[r2SCAN ΔSCF] bixbyite yttrium oxide, Ge_{Y}-O_{i} pair, charge +1, on the Y site with 6 O at 2.25 to 2.33 Å, atom: Y with 7 O at 2.18 to 2.69 Å, 2.7 Å from the defect (remark: such values missed their lab check, which had only other elements): core-level Y 3d binding-energy shift (relative to the same site in the perfect crystal) = 0.28 eV, core-level Y 3d binding-energy shift (relative to the mean over Y's sites in the perfect crystal) = 0.25 eV, initial-state part of the Y 3d shift (relative to the same site in the perfect crystal) = 0.28 eV, final-state (screening) part of the Y 3d shift (relative to the same site in the perfect crystal) = 0.00 eV
[PBEsol ΔSCF on r2SCAN geometries] hexagonal lanthanum oxide (space group P-3m1), Y_{La}-O_{i} pair, charge -2, on the O site with 4 La at 2.37 to 2.45 Å, atom: Y with 5 O at 2.21 to 2.33 Å, part of the defect (remark: such values missed their lab check, which had only other elements): core-level Y 3d binding-energy shift (relative to Y on La's site at charge 0) = -0.56 eV
[HSE06 ΔSCF on r2SCAN geometries] HfZrO4 (HZO) (space group Pc), Y_{Hf}-Y_{Zr} pair, polar orthorhombic phase, Hf and Zr in alternate (001) planes, charge 0, atom: Y with 7 O at 2.17 to 2.38 Å, part of the defect (remark: such values missed their lab check, which had only other elements): core-level Y 3d binding-energy shift (relative to Y on Hf's site at charge -1) = 0.18 eV
[PBEsol ΔSCF on r2SCAN geometries] alpha-quartz GeO2 (space group P3121), Y on Ge's site next to a vacancy of O, charge +1, atom: Y with 4 O at 2.05 to 2.94 Å, part of the defect (remark: such values missed their lab check, which had only other elements): core-level Y 3d binding-energy shift (relative to Y on Ge's site at charge -1) = 2.30 eV